Computed values

As [#64] was studied in r2SCAN+rVV10, where its square root of the a-axis mean-square displacement of As at 298 K equals 0.099 Å, its u$_{rms}$(As) along b at 298 K equals 0.116 Å and its rms vibrational amplitude of arsenic in the c direction at 298 K equals 0.134 Å.